Simulation summary

intermetallic Ba5Bi3 (P6_3/mcm) by r²SCAN → calculated least direct gap 0.17 eV
LuBi2O4Br (P4/mmm) by r2SCAN+rVV10 → calculated least direct gap 2.09 eV